Calculated properties

Mg-for-Si substitution at the (011) twin interface in MnP-type NiSi, area per solute atom of 0.66 nm²
functional: RPBE
remark: not checked against measurements
ΔE$_{seg}$ for the lowest-energy segregation site, bulk NiSi substitutional reference (negative = attractive): 0.08 eV